- dried amorphous SiO2, with strained, exposed Si and 1.4 free OH per nm², Cl atom (in Cl3Hf; bonded to Hf; one of 3 alike) of reacted HfCl4 (split into Cl3Hf (on O) and Cl (on Si)), coverage 0.69 per nm²: r2SCAN ΔSCF on r2SCAN+rVV10 geometries (remark: its lab check passed, but had no case like this; one small patch, and a learned potential made the glass; the surface is metastable, as it has a lower form; other products may be lower) EB(Cl 2p3/2) (adsorbate-free surface E_vac = 0, calibrated to one experimental line) 205.39 eV
- amorphous InGaZnO4 (cooled at 3 K/ps), In atom (bonded to 6 O; 2.60 Å from the defect) at interstitial H (charge +1; as a hydroxyl; nearest metals Ga at 2.5 Å, Ga at 2.6 Å, In at 2.6 Å, In at 2.7 Å and In at 2.7 Å): LAK on r2SCAN geometries (remark: such values missed their lab check, which had only other elements; a learned potential made the glass) C_Q(¹¹⁵In) -381 MHz
- subsurface Cl_i in Ru(0001), areal chlorine concentration 1.7 nm⁻², lowest-energy configuration with the atom 2.15–4.3 Å below the surface: BEEF-vdW on rescaled rev-vdW-DF2 geometries (remark: the same calculation in rev-vdW-DF2 missed its lab check on pure metals; metastable, as a structure with a displaced host atom lies over 1 eV lower) ΔE_abs = E(host + Cl) + ½ E(H2, gas) − E(host) − E(HCl, gas) 7.37 eV, energy relative to the adsorbed state Cl* 8.82 eV